| formula | space group | theory | ΔH_f [eV per atom] |
|---|---|---|---|
| ZrMn6GaSn5 | P-6m2 | DFT (r2SCAN) | -0.16 |
| YPtIn₂ | Cmcm, No. 63 | DFT (r2SCAN) | -0.89 |